Experimentally, PtSe2 (P-3m1) has a density of 9.53 g/cm³ and a = 3.724, c = 5.062 Å (trigonal, C6). When 1T-PtSe2 in P-3m1 is calculated with rev-vdW-DF2, the ρ is 9.498 g/cm³, the average nearest-neighbor distance is 2.539 angstrom, the unit-cell edge length a is 3.785 angstrom, the c lattice constant is 4.976 angstrom and the average Pt-site bond length (6 nearest neighbors) is 2.539 angstrom.

In experiments on WS2 (3R, R3m) at ambient pressure, the optical gap is 2.07 eV. When 3R-WS2 in R3m (at 1.5 gigapascals) is calculated with GW (G0W0@PBE), the computed Eg is 1.18 eV.

When Zn2PdRu in Pmm2 (ε_biax = +0.5% in the (010) plane) is calculated with GGA-PBEsol, the density of states within about 0.2 eV of the Fermi energy is 0.715 states/eV per atom and the average Fermi velocity is 3.625 10⁵ m/s.

We ran GGA-PBEsol on Al2Sc3N5 in R-3m (ε_biax = +1.2% in the (0001) plane) and found that its unit-cell edge length a is 3.095 angstrom, its c lattice constant is 36.93 angstrom, its ρ is 4.209 g/cm³, its average nearest-neighbor distance is 2.151 angstrom, its minimum distance from Sc to its nearest neighbors is 2.208 angstrom and its maximum first-shell Sc–neighbour separation r_max is 2.212 angstrom.